Simulation summary

C absorbed interstitially beneath the Si-terminated RhSi(011) surface (MnP-type structure) (cell convention b < a < c, C, 1.3 nm⁻², most stable site with depth d ≤ 2.15 Å) was studied in rev-vdW-DF2, where its vibrational frequency of C in the fixed host (lowest of three modes) equals 531 cm⁻¹, its vibrational frequency of C in the fixed host (middle of three modes) equals 613 cm⁻¹ and its vibrational frequency of C in the fixed host (highest of three modes) equals 762 cm⁻¹.